Calculated properties

1. Zr2TiMo3 [P63/mmc]: DFT-PBE ρ_calc 7.80 g/cm³, formation energy ΔEcp relative to the most competing phases -31 meV atom⁻¹, crystal binding energy relative to isolated atoms 6.23 eV/atom, electronic DOS g(EF) 0.81 per eV per atom
2. KAlTiO4 [P63]: DFT (r2SCAN) ρ_calc 2.58 g/cm³, formation energy ΔEcp relative to the most competing phases 16 meV atom⁻¹, crystal binding energy relative to isolated atoms 5.97 eV/atom
3. AuAg [R-3m]: DFT (r2SCAN) ρ_calc 14.56 g/cm³, formation energy ΔEcp relative to the most competing phases 20 meV atom⁻¹, crystal binding energy relative to isolated atoms 3.20 eV/atom, electronic DOS g(EF) 0.26 per eV per atom
4. TlHg2Ca [P4/mmm]: DFT (r2SCAN) ρ_calc 10.32 g/cm³, formation energy ΔEcp relative to the most competing phases 39 meV atom⁻¹, electronic DOS g(EF) 0.48 per eV per atom
5. MoSCl [F-43m]: r²SCAN+rVV10 ρ_calc 4.76 g/cm³, formation energy ΔEcp relative to the most competing phases -40 meV atom⁻¹, crystal binding energy relative to isolated atoms 4.60 eV/atom
6. Bi3PbMg2Rb3 [Cmme]: r²SCAN+rVV10 ρ_calc 5.59 g/cm³, crystal binding energy relative to isolated atoms 2.37 eV/atom
7. AlLuO3 [Cmcm]: DFT-PBE ρ_calc 8.21 g/cm³, formation energy ΔEcp relative to the most competing phases 117 meV atom⁻¹, crystal binding energy relative to isolated atoms 6.56 eV/atom [observed: AlLuO3 (perovskite, Pnma): density = 8.34 g/cm³ (single crystal)]
8. CdC6I2 [P6_3mc]: r²SCAN+rVV10 ρ_calc 4.38 g/cm³, formation energy ΔEcp relative to the most competing phases 11 meV atom⁻¹, crystal binding energy relative to isolated atoms 5.84 eV/atom, electronic DOS g(EF) 0.00 per eV per atom
9. MnK2F6 [P-3m1]: r²SCAN+U ρ_calc 3.28 g/cm³, formation energy ΔEcp relative to the most competing phases -63 meV atom⁻¹ [observed: density = 3.125 g/cm³ (trigonal, K2GeF6 type, X-ray diffraction)]
10. In2Cs3Cl9 [R-3c]: r²SCAN+rVV10 ρ_calc 3.79 g/cm³, formation energy ΔEcp relative to the most competing phases -42 meV atom⁻¹, crystal binding energy relative to isolated atoms 3.33 eV/atom
11. AlNi4Mn2Mg [I4_1/amd]: DFT (r2SCAN) ρ_calc 6.61 g/cm³, formation energy ΔEcp relative to the most competing phases 10 meV atom⁻¹, crystal binding energy relative to isolated atoms 4.15 eV/atom, electronic DOS g(EF) 0.54 per eV per atom
12. MoWOBr7 [P1]: r²SCAN+rVV10 ρ_calc 4.69 g/cm³, formation energy ΔEcp relative to the most competing phases 31 meV atom⁻¹, crystal binding energy relative to isolated atoms 3.64 eV/atom
13. SrRhAl4Si2 [P4/mmm], no spin: DFT-PBE ρ_calc 3.95 g/cm³, crystal binding energy relative to isolated atoms 4.30 eV/atom, electronic DOS g(EF) 0.21 per eV per atom
14. MnBe2P2 [Ibam]: r²SCAN+rVV10 ρ_calc 2.94 g/cm³, formation energy ΔEcp relative to the most competing phases 77 meV atom⁻¹, crystal binding energy relative to isolated atoms 4.00 eV/atom
15. CaZn(CO3)2 [R-3]: DFT (r2SCAN) ρ_calc 3.50 g/cm³, formation energy ΔEcp relative to the most competing phases 1 meV atom⁻¹, crystal binding energy relative to isolated atoms 5.59 eV/atom [observed: density = 3.45 g/cm³ (minrecordite, dolomite type, specific gravity)]
16. Ti3GdCaN5 [R3m]: DFT (r2SCAN) ρ_calc 6.07 g/cm³, formation energy ΔEcp relative to the most competing phases 74 meV atom⁻¹, crystal binding energy relative to isolated atoms 6.13 eV/atom, electronic DOS g(EF) 0.30 per eV per atom
17. Y2CeAs3 [P-3m1]: DFT (r2SCAN) ρ_calc 5.83 g/cm³, formation energy ΔEcp relative to the most competing phases 3 meV atom⁻¹, crystal binding energy relative to isolated atoms 5.26 eV/atom, electronic DOS g(EF) 0.46 per eV per atom
18. CoSiSb [Pmn21]: DFT (r2SCAN) ρ_calc 6.94 g/cm³, formation energy ΔEcp relative to the most competing phases 355 meV atom⁻¹, crystal binding energy relative to isolated atoms 3.94 eV/atom, electronic DOS g(EF) 0.35 per eV per atom
19. AlK2H5 [P4/mmm]: DFT (r2SCAN) ρ_calc 1.49 g/cm³, formation energy ΔEcp relative to the most competing phases -26 meV atom⁻¹, crystal binding energy relative to isolated atoms 2.44 eV/atom
20. LaLu3O6 [P21/m]: DFT (r2SCAN) ρ_calc 9.28 g/cm³, formation energy ΔEcp relative to the most competing phases 41 meV atom⁻¹, crystal binding energy relative to isolated atoms 7.18 eV/atom
21. Rb2BaO4 [Ibam]: DFT (r2SCAN) ρ_calc 4.44 g/cm³, formation energy ΔEcp relative to the most competing phases 18 meV atom⁻¹, crystal binding energy relative to isolated atoms 3.65 eV/atom
22. LuRbO2 [R-3m]: DFT (r2SCAN) ρ_calc 7.47 g/cm³, formation energy ΔEcp relative to the most competing phases -98 meV atom⁻¹, crystal binding energy relative to isolated atoms 5.64 eV/atom [observed: density = 7.6 g/cm³]
23. FeO [Pnma]: r²SCAN+rVV10 ρ_calc 6.35 g/cm³, formation energy ΔEcp relative to the most competing phases 179 meV atom⁻¹, crystal binding energy relative to isolated atoms 5.18 eV/atom, electronic DOS g(EF) 0.12 per eV per atom [observed: FeO (Fm-3m): cohesive energy = 4.84 eV per atom; FeO (wustite, Fm-3m): density = 5.88 g/cm³]
24. Gd2O [Pn-3m]: DFT (r2SCAN) ρ_calc 7.38 g/cm³, crystal binding energy relative to isolated atoms 5.54 eV/atom, electronic DOS g(EF) 0.548 per eV per atom